BEEF-vdW run on NbCr2Mn3Ru6 intermetallic [C2/m, no. 12] (remark: doubtful: it includes the strain energy of another functional's geometry) finished: mixing enthalpy with respect to P4/mmm NbMnRu2 and P4/mmm CrMnRu2 = 6.800 meV/atom